{"compound": "NbNiRhZn", "space_group": "I-4m2", "method": "DFT (r2SCAN)", "mean Nb Bader volume [Å^3]": 13.0, "mean Ni Bader volume [Å^3]": 12.8, "mean Rh Bader volume [Å^3]": 17.3, "mean Zn Bader volume [Å^3]": 11.9}
{"compound": "Sc2PtAl3", "space_group": "P63/mmc", "method": "DFT (r2SCAN)", "mean Sc Bader volume [Å^3]": 12.1, "mean Pt Bader volume [Å^3]": 35.6, "mean Al Bader volume [Å^3]": 14.6}
{"compound": "Na₂CuHgBr₆", "space_group": "P1", "method": "r2SCAN+U+rVV10", "mean Na Bader volume [Å^3]": 9.7, "mean Cu Bader volume [Å^3]": 12.7, "mean Hg Bader volume [Å^3]": 22.8, "mean Br Bader volume [Å^3]": 37.2}
{"compound": "Ca₁₂Cu₆Ga", "space_group": "Im-3", "method": "DFT (r2SCAN)", "mean Ca Bader volume [Å^3]": 18.6, "mean Cu Bader volume [Å^3]": 37.2, "mean Ga Bader volume [Å^3]": 64.5}
{"compound": "K2Pb2TeSe2", "space_group": "C2/m", "method": "r2SCAN+rVV10", "mean K Bader volume [Å^3]": 22.8, "mean Pb Bader volume [Å^3]": 34.2, "mean Te Bader volume [Å^3]": 56.2, "mean Se Bader volume [Å^3]": 39.8}
{"compound": "HfPd8Ga2", "space_group": "C2/m", "method": "DFT (r2SCAN)", "mean Hf Bader volume [Å^3]": 12.5, "mean Pd Bader volume [Å^3]": 16.5, "mean Ga Bader volume [Å^3]": 11.6}
{"compound": "Ba₅Al₂Ge₇", "space_group": "C2/m", "method": "DFT (r2SCAN)", "mean Ba Bader volume [Å^3]": 29.4, "mean Al Bader volume [Å^3]": 14.9, "mean Ge Bader volume [Å^3]": 33.1}
{"compound": "scandium oxyfluoride", "space_group": "P2₁/c", "method": "DFT (r2SCAN)", "mean Sc Bader volume [Å^3]": 8.6, "mean O Bader volume [Å^3]": 14.5, "mean F Bader volume [Å^3]": 13.8}
{"compound": "BaYIn", "space_group": "P4/nmm", "method": "DFT (r2SCAN)", "mean Ba Bader volume [Å^3]": 35.8, "mean Y Bader volume [Å^3]": 21.6, "mean In Bader volume [Å^3]": 59.1}
{"compound": "copper germanate", "space_group": "C2/m", "method": "r2SCAN+U+rVV10", "mean Cu Bader volume [Å^3]": 10.0, "mean Ge Bader volume [Å^3]": 7.3, "mean O Bader volume [Å^3]": 12.9}
{"compound": "Sr₃Al₂N₄", "space_group": "C2/c", "method": "DFT (r2SCAN)", "mean Sr Bader volume [Å^3]": 17.1, "mean Al Bader volume [Å^3]": 4.0, "mean N Bader volume [Å^3]": 19.4}
{"compound": "TlCr₂Cl₆", "space_group": "P2₁/m", "method": "r2SCAN+U+rVV10", "mean Tl Bader volume [Å^3]": 32.8, "mean Cr Bader volume [Å^3]": 10.1, "mean Cl Bader volume [Å^3]": 29.5}
{"compound": "La₃Cu₂Ag", "space_group": "P-3m1", "method": "DFT (r2SCAN)", "mean La Bader volume [Å^3]": 24.4, "mean Cu Bader volume [Å^3]": 25.4, "mean Ag Bader volume [Å^3]": 29.0}
{"compound": "Rh₄PtZn₂Sn", "space_group": "P4/mmm", "method": "DFT (r2SCAN)", "mean Rh Bader volume [Å^3]": 15.9, "mean Pt Bader volume [Å^3]": 16.8, "mean Zn Bader volume [Å^3]": 10.8, "mean Sn Bader volume [Å^3]": 14.5}
{"compound": "LuP3O9", "space_group": "Cc", "method": "DFT (r2SCAN)", "mean Lu Bader volume [Å^3]": 12.1, "mean P Bader volume [Å^3]": 2.8, "mean O Bader volume [Å^3]": 17.4}
{"compound": "ZrPdGa₅", "space_group": "P4/mmm", "method": "DFT (r2SCAN)", "mean Zr Bader volume [Å^3]": 14.9, "mean Pd Bader volume [Å^3]": 19.0, "mean Ga Bader volume [Å^3]": 17.4}